LuAu3, slab model of the (100) surface, ~7 Å thick by MVS → work function φ 4.06 eV